Calculated properties

| crystal | symmetry | system | theory | distance between K and its nearest neighbor P in the +1 charge state [angstrom] | K off-site displacement, q = +1 [angstrom] | distance between K and its nearest neighbor P in the 0 charge state [angstrom] | K off-site displacement, q = 0 [angstrom] | distance between K and its nearest neighbor P in the -1 charge state [angstrom] | K off-site displacement, q = -1 [angstrom] |
|---|---|---|---|---|---|---|---|---|---|
| InAlP2 | P-4m2 | K on Al's site | HSE06 | 2.96 | 0.65 | 2.87 | 0.75 | 2.82 | 0.60 |